DFT results

At the PBEsol level, Sr3Ga3Ge2SbO14 (P321) (-1.5% biaxial strain in the (0001) plane) shows a lowest optical phonon at the zone centre (negative if imaginary) of 39.05 cm⁻¹, a mean electronic relative permittivity of 3.561, a long-wavelength refractive index (mean over directions) of 1.887 and a birefringence (extraordinary less ordinary index) of 0.046.

At the r2SCAN level, YGe3 (Cmcm) (+2.4% biaxial strain in the (010) plane) shows a lowest optical phonon at the zone centre (negative if imaginary) of 11.56 cm⁻¹.

At the PET-OMAD-S (machine-learned potential) level, HgMgLi₂Sb₂ (P-4m2) shows a lowest optical phonon at the zone centre (negative if imaginary) of 34.99 cm⁻¹.

At the PBEsol level, AlGa₂BP₄ (R3m) (-2.25% biaxial strain in the (11-20) plane, other dimensions held) shows a lowest optical phonon at the zone centre (negative if imaginary) of 64.61 cm⁻¹.

At the HSE06 level, molybdenum(III) fluoride (R-3c) (remark: not the ground state) shows a lowest optical phonon at the zone centre (negative if imaginary) of 104.8 cm⁻¹.

According to PBEsol, ZrTa2AlC2 (P63/mmc) has a lowest optical phonon at the zone centre (negative if imaginary) of 56.93 cm⁻¹, a resistivity from phonons at 300 K (in the basal plane) of 13.44 μΩ cm, a resistivity from phonons at 300 K (along c) of 51.47 μΩ cm, an electron-phonon coupling constant λ of 0.251 and an electrons' mean free path at 300 K of 11.58 nm.

According to PBEsol, R-diniobium pentoxide (-2% uniaxial strain along [001]) has a lowest optical phonon at the zone centre (negative if imaginary) of 82.65 cm⁻¹, a mean electronic relative permittivity of 5.579 and a long-wavelength refractive index (mean over directions) of 2.362. Measurements on unstrained Nb2O5 (B, C2/c) find a refractive index of 2.64 (at 632.8 nm).

According to PBEsol, ZrCu₂Na₂Te₄ (C2/m) has a lowest optical phonon at the zone centre (negative if imaginary) of 28.54 cm⁻¹.

At the BEEF-vdW level, Ni₂NbCd (P4/mmm) shows a lowest optical phonon at the zone centre (negative if imaginary) of 102.4 cm⁻¹.

According to PBEsol, In3GaSeS3 (Pm) (remark: doubtful: it relaxed to a cell whose proportions differ from the given one's by over 8%) has a lowest optical phonon at the zone centre (negative if imaginary) of 43.04 cm⁻¹, a mean electronic relative permittivity of 11.21 and a long-wavelength refractive index (mean over directions) of 3.348.

According to MEAM (force field), iron palladium (I4₁/amd) (+1% biaxial strain in the (001) plane) has a lowest optical phonon at the zone centre (negative if imaginary) of 139.2 cm⁻¹.

At the HISS level, Al₅CuZr (P4/mmm) shows a lowest optical phonon at the zone centre (negative if imaginary) of 140.4 cm⁻¹.

According to r2SCAN, zinc monosulfide (P3m1) (+0.8% biaxial strain in the (0001) plane) has a lowest optical phonon at the zone centre (negative if imaginary) of 34.05 cm⁻¹, a mean electronic relative permittivity of 5.405, a long-wavelength refractive index (mean over directions) of 2.325 and a birefringence (extraordinary less ordinary index) of -0.001. Measurements on unstrained ZnS (ZnS type) find an electronic permittivity of 5.07. Measurements on unstrained ZnS (phase not stated) find a refractive index of 2.35 (nominal, over 0.4-20 um). Measurements on unstrained ZnS (wurtzite, P63mc) find a size of the birefringence of 0.004 (single crystal, at 1400 nm).

According to r2SCAN, In₄BAs₅ (R3m) has a lowest optical phonon at the zone centre (negative if imaginary) of 32.91 cm⁻¹.

According to PBEsol, ZnPd₆Mo (P4/mmm) has a lowest optical phonon at the zone centre (negative if imaginary) of 108.6 cm⁻¹.

According to r2SCAN, Mg₂NaRbAs₂ (P4mm) (on the lattice of KNaMg2As2) has a lowest optical phonon at the zone centre (negative if imaginary) of 85.35 cm⁻¹, a mean electronic relative permittivity of 6.367 and a long-wavelength refractive index (mean over directions) of 2.523.